Calculations on a 2D slab of ordered In0.875Ga0.125Se (space group Cm, No. 8) (N = 2 layers) with r²SCAN+D3(BJ)-ATM yield a computed band gap of 1.50 eV.
With HSE06 hybrid DFT, we obtain for the (010) face of Al4Ba3 (space group Immm, No. 71) (12.7 Å thick) a computed band gap of 0.00 eV.
With HSE06 hybrid DFT, we obtain for a (100) slab of Rh2Zr (approximately 11 Å thick, with As on the outermost Rh sites) a computed band gap of 0.00 eV.
Calculations on Fe2LaPN (space group Cmcm, No. 63) with SCAN yield a computed band gap of 0.00 eV.
With HSE06 hybrid DFT, we obtain for the (010) surface of AgTlS (space group Pnma) (8.7 Å film) a computed band gap of 1.96 eV.
With TASK, we obtain for GeAs2Te4 (space group R-3m, No. 166) a computed band gap of 0.33 eV.
Calculations on NaAg5As2S8 (space group Pm) with M08-HX yield a computed band gap of 4.41 eV.
With HSE06 hybrid DFT, we obtain for the (010) surface of TiV6Mo5 (space group Cmmm) (19.4 Å film) a computed band gap of 0.00 eV.
Calculations on the (110) face of SnPb4SeTe4 (space group I4mm, No. 107) (6.4 Å thick) with HSE06 hybrid DFT yield a computed band gap of 1.24 eV.
With r2SCAN meta-GGA, we obtain for CrN (chromium mononitride) (space group P6_3/mmc, No. 194) a computed band gap of 0.00 eV.
Calculations on the (101) face of Ni5HfSc4 (space group P4/mmm, No. 123) (9.2 Å thick) with HSE06 hybrid DFT yield a computed band gap of 0.00 eV.
Calculations on the (100) face of tetragonal perovskite cesium strontium chloride (7.8 Å thick) with HSE06 hybrid DFT yield a computed band gap of 6.09 eV.